Simulation summary

Task: estimate the r2SCAN result for rhombohedral AuBa6IrPd2 (space group R3, rhombohedral).
Answer: μ_0M_s 0.012 T and DOS spin polarization at EF -32 %